{"formula": "MgZn3O4", "sg": "Pmm2, no. 25", "xc": "MACE-MPA-0+D3(BJ) (machine-learned potential)", "volume per atom [Å3/atom]": 12.1}